DFT results

When YInCl<sub>6</sub> (yttrium indium chloride) (space group #12) is calculated with HSE06+D3(BJ) (remark: doubtful: it includes the strain energy of another functional's geometry), the ΔE vs. C2 order is -3.462 meV atom⁻¹.
We ran WC on CuAgCdSiSe<sub>2</sub>Te<sub>2</sub> (space group #39) (remark: doubtful: it includes the strain energy of another functional's geometry) and found that its ΔE vs. C2 order is 5.261 meV atom⁻¹.
When ordered MgGeP<sub>1.5</sub>As<sub>0.5</sub> (space group #5) (P1 ordering, 67% unlike pairs) is calculated with DFT (PBEsol), the ΔE vs. C2 order is 0.001 meV atom⁻¹.
When ordered MgSnP<sub>0.5</sub>As<sub>1.5</sub> (space group #38) is calculated with DFT (PBEsol), the ΔE vs. C2 order is 60.53 meV atom⁻¹.
We ran DFT (PBEsol) on ordered CuGaSe<sub>0.5</sub>Te<sub>1.5</sub> (space group #8) (remark: doubtful: it relaxed to a cell whose proportions differ from the given one's by over 8%) and found that its ΔE vs. C2 order is 25.15 meV atom⁻¹.
When ordered AgAlS<sub>0.5</sub>Te<sub>1.5</sub> (space group #1) (P1 ordering, 50% unlike pairs) is calculated with RPA@r2SCAN, the ΔE vs. C2 order is -0.038 meV atom⁻¹.
When HfTi<sub>2</sub>Si<sub>3</sub> (hafnium titanium silicide) (space group #2) is calculated with DFT-LDA (remark: doubtful: it includes the strain energy of another functional's geometry), the ΔE vs. C2 order is -2.394 meV atom⁻¹.
When ordered Cd<sub>0.75</sub>Zn<sub>0.25</sub>Te<sub>0.5</sub>Se<sub>0.5</sub> (space group #42) (P1 ordering, 67% unlike pairs) is calculated with DFT (r2SCAN) (remark: doubtful: it includes the strain energy of another functional's geometry), the ΔE vs. C2 order is 7.546 meV atom⁻¹.
When MgLi<sub>2</sub>SiS<sub>2</sub>Se<sub>2</sub> (space group #42) is calculated with PET-MAD-S 1.6 (machine-learned potential), the ΔE vs. C2 order is 4.883 meV atom⁻¹.
When Sr3PbCu2O6 (space group P-1) (P-1 order with 39% unlike pairs) is calculated with DFT (r2SCAN), the ΔE vs. C2 order is 10.68 meV atom⁻¹.
We ran DFT (PBEsol) on ordered HfTe<sub>0.25</sub>Se<sub>0.75</sub> (space group #9) (Cc ordering, 50% unlike pairs) and found that its ΔE vs. C2 order is -4.182 meV atom⁻¹.
We ran hybrid DFT (HSE06) on Mg2Cd2TeSe3 (space group Pm) and found that its ΔE vs. C2 order is 1.141 meV atom⁻¹.
When Hf<sub>3</sub>TaSiGe (space group #40) is calculated with HSE03+SOC (remark: doubtful: it includes the strain energy of another functional's geometry), the ΔE vs. C2 order is -1.310 meV atom⁻¹.
When La<sub>2</sub>Co<sub>2</sub>PbGe<sub>3</sub>Si<sub>2</sub> (space group #45) is calculated with DFT-LDA (remark: doubtful: it includes the strain energy of another functional's geometry), the ΔE vs. C2 order is -2.345 meV atom⁻¹.
We ran PET-OMat-S (machine-learned potential) on HgZn2Cd2STe4 (space group P1) (P1 order with 50% unlike pairs) and found that its ΔE vs. C2 order is 10.18 meV atom⁻¹.